First-principles data

Calculations on the (111) coherent twin boundary in BP (#216) (a rotation twin, repeated every 34 Å) with DFT (r2SCAN) (remark: not checked against measurements) yield a theoretical bandgap of the fault-free crystal of 1.410 eV.